DFT results

Compound & Space group & Functional & Remark & one-third of the trace of the high-frequency dielectric tensor & Isotropically averaged refractive index n(λ → ∞) \\
\hline
RhAgS$_2$ & P$\bar{3}$m1 & r2SCAN & doubtful & 19.85 & 4.455 \\